DFT results

LDA predicts that hexagonal WSnSe4 [P-6m2, #187] (ε_biax = +2.4% in the (0001) plane) (remark: doubtful) has a total energy per atom referenced to zero strain of 10.02 meV atom⁻¹.
r2SCAN gives tetragonal Ge5SiN8 [I-4, #82] (ε_biax = +1% in the (001) plane) a total energy per atom referenced to zero strain of 2.104 meV atom⁻¹ and an average in-plane normal stress (+ tensile, − compressive) of 3.034 GPa.
LDA predicts that a sheet of ZrAsBr (uniaxial strain of +2.4% in the sheet plane, transverse to the shortest primitive vector, no Poisson relaxation) has a total energy per atom referenced to zero strain of 3.854 meV atom⁻¹ and a uniaxial stress as force per unit width (positive for tension) of 1.298 N/m.
SevenNet-l3i5 (machine-learned potential) gives monoclinic FeCoNi2B4 [Pm, #6] (uniaxially strained by -1.2% along [100]) a total energy per atom referenced to zero strain of 0.844 meV atom⁻¹ and a uniaxial stress (+ tensile, − compressive) of -2.813 GPa.
PET-OMAD-S (machine-learned potential) predicts that trigonal MgGeN2 [P3m1, #156] (ε_biax = +2% in the (0001) plane) has a total energy per atom referenced to zero strain of 8.581 meV atom⁻¹ and an average in-plane normal stress (+ tensile, − compressive) of 5.484 GPa.
PBE predicts that orthorhombic InGaPAs [Pmm2, #25] (under biaxial strain of +1% in the (100) plane, other dimensions fixed) has a total energy per atom referenced to zero strain of 1.974 meV atom⁻¹ and an average in-plane normal stress (+ tensile, − compressive) of 1.313 GPa.
MACE-MPA-0 (machine-learned potential) gives a sheet of Bi5SbTe9 (+1% biaxial strain in its plane) a total energy per atom referenced to zero strain of 1.370 meV atom⁻¹ and a mean normal membrane stress (tension positive) of 0.635 N/m.
PBEsol predicts that monoclinic MgZnSi2O6 [Cm, #8] (ε_biax = +1% in the (100) plane) has a total energy per atom referenced to zero strain of 1.864 meV atom⁻¹ and an average in-plane normal stress (+ tensile, − compressive) of 3.058 GPa.
r2SCAN predicts that a sheet of TiSTe (ε_xx = +3%, other strain components zero, x ∥ shortest lattice vector) has a total energy per atom referenced to zero strain of 6.560 meV atom⁻¹ and a uniaxial stress as force per unit width (positive for tension) of 1.858 N/m.
PBE gives rock-salt LiCl [Fm-3m] (+2.4% biaxial strain in the (110) plane) a total energy per atom referenced to zero strain of 4.076 meV atom⁻¹ and an average in-plane normal stress (+ tensile, − compressive) of 1.543 GPa.
PET-OMat-S (machine-learned potential) predicts that K3Ca2SbO6 [Fddd] (+2.25% shear strain between [001] and [010]) has a total energy per atom referenced to zero strain of 1.062 meV atom⁻¹ and a shear stress σ_s of 0.964 GPa.
PBEsol predicts that orthorhombic InAlPAs [Pmm2, #25] (uniaxially strained by +1% along [001], zero transverse strain) has a total energy per atom referenced to zero strain of 0.711 meV atom⁻¹ and a uniaxial stress (+ tensile, − compressive) of 0.974 GPa.
PET-OMAD-S (machine-learned potential) predicts that monoclinic Zn4Se3Te [Cm, #8] (uniaxially strained by +1% along [010]) has a total energy per atom referenced to zero strain of 0.566 meV atom⁻¹ and a uniaxial stress (+ tensile, − compressive) of 0.751 GPa.
PET-OMat-S (machine-learned potential) gives Ni2Ge [Pnma] (-1% biaxial strain in the (100) plane) a total energy per atom referenced to zero strain of 1.701 meV atom⁻¹ and an average in-plane normal stress (+ tensile, − compressive) of -2.270 GPa.
PET-OMat-S (machine-learned potential) predicts that stannite Cu2FeSnS4 (uniaxially strained by +3% along [110]) has a total energy per atom referenced to zero strain of 4.224 meV atom⁻¹ and a uniaxial stress (+ tensile, − compressive) of 2.150 GPa.
MACE-MPA-0 (machine-learned potential) predicts that monoclinic TaNb3Se8 [P2/m, #10] (uniaxially strained by +1.5% along [100], zero transverse strain) has a total energy per atom referenced to zero strain of 0.685 meV atom⁻¹ and a uniaxial stress (+ tensile, − compressive) of 0.572 GPa.
PBE+D3(BJ) predicts that Sn5ZnO6 [Pmm2] (+1% uniaxial strain along [010]) has a total energy per atom referenced to zero strain of 0.090 meV atom⁻¹ and a uniaxial stress (+ tensile, − compressive) of 0.196 GPa.
SCAN predicts that monoclinic GeSiN2O [Cm, #8] (ε_biax = -2.4% in the (001) plane) has a total energy per atom referenced to zero strain of 13.92 meV atom⁻¹ and an average in-plane normal stress (+ tensile, − compressive) of -7.367 GPa.
PET-OMAD-S (machine-learned potential) predicts that W2MoO9 [Cmmm] (-2.25% uniaxial strain along [010]) has a total energy per atom referenced to zero strain of 8.305 meV atom⁻¹ and a uniaxial stress (+ tensile, − compressive) of -7.885 GPa.
PBE gives SrCaC2O6 [Pmc21] (+1.5% biaxial strain in the (001) plane) a total energy per atom referenced to zero strain of 1.641 meV atom⁻¹ and an average in-plane normal stress (+ tensile, − compressive) of 1.535 GPa.
PET-MAD-S 1.6 (machine-learned potential) predicts that orthorhombic BaPbTi2O6 [Imm2, #44] (under biaxial strain of -1.5% in the (001) plane, other dimensions fixed) has a total energy per atom referenced to zero strain of 6.453 meV atom⁻¹ and an average in-plane normal stress (+ tensile, − compressive) of -5.636 GPa.
PET-OMat-S (machine-learned potential) gives monoclinic Mg3ZnS4 [C2/m, #12] (ε_biax = +2.4% in the (010) plane) a total energy per atom referenced to zero strain of 9.079 meV atom⁻¹ and an average in-plane normal stress (+ tensile, − compressive) of 3.399 GPa.
PBEsol predicts that SnSi3C2Ge2 [Pmm2] (+0.8% biaxial strain in the (001) plane) (remark: doubtful) has a total energy per atom referenced to zero strain of 0.947 meV atom⁻¹.
PBE predicts that cubic TiNiSi [F-43m, #216] (uniaxially strained by +1.6% along [111], zero transverse strain) has a total energy per atom referenced to zero strain of 3.023 meV atom⁻¹ and a uniaxial stress (+ tensile, − compressive) of 4.481 GPa.
optB88-vdW gives Hf3TiSe8 [C2/m] (+3% shear strain between [100] and [010]) a total energy per atom referenced to zero strain of 0.802 meV atom⁻¹ and a shear stress σ_s of 0.347 GPa.
MACE-MPA-0 (machine-learned potential) predicts that rhombohedral Ga3Al2N2As3 [R3m, #160] (uniaxially strained by -2.25% along [0001], zero transverse strain) has a total energy per atom referenced to zero strain of 5.630 meV atom⁻¹ and a uniaxial stress (+ tensile, − compressive) of -4.436 GPa.
PET-OMat-S (machine-learned potential) predicts that Ba2SnTiO6 [P4/mmm] (+4.5% biaxial strain in the (001) plane, other dimensions held) has a total energy per atom referenced to zero strain of 53.22 meV atom⁻¹ and an average in-plane normal stress (+ tensile, − compressive) of 12.09 GPa.
r2SCAN gives orthorhombic In2TeS [Fmmm, #69] (ε_biax = +1% in the (001) plane) a total energy per atom referenced to zero strain of 0.966 meV atom⁻¹ and an average in-plane normal stress (+ tensile, − compressive) of 0.538 GPa.
SevenNet-0 (machine-learned potential) predicts that rhombohedral ZnSnN2 [R3m, #160] (ε_biax = +2.25% in the (11-20) plane) has a total energy per atom referenced to zero strain of 10.56 meV atom⁻¹ and an average in-plane normal stress (+ tensile, − compressive) of 5.188 GPa.
MEAM (force field) gives MnFeCo4Ni2 [P3m1] (+1% biaxial strain in the (0001) plane) a total energy per atom referenced to zero strain of 2.358 meV atom⁻¹ and an average in-plane normal stress (+ tensile, − compressive) of 3.272 GPa.
PET-OMAD-S (machine-learned potential) predicts that rhombohedral In5AlN6 [R3, #146] (ε_biax = -1.2% in the (0001) plane) has a total energy per atom referenced to zero strain of 3.667 meV atom⁻¹ and an average in-plane normal stress (+ tensile, − compressive) of -3.385 GPa.
PET-OMAD-S (machine-learned potential) predicts that GeSiO4 [P21/c] (+0.5% uniaxial strain along [100]) has a total energy per atom referenced to zero strain of 0.212 meV atom⁻¹ and a uniaxial stress (+ tensile, − compressive) of 1.589 GPa.